[HSE06 (partly with r2SCAN force constants) + T-matrix] 4H-silicon carbide, Ge(C) defect, 4H polytype, hexagonal (h) C site, neutral (remark: not checked against measurements): resonant phonon-scattering frequency = 5.2 THz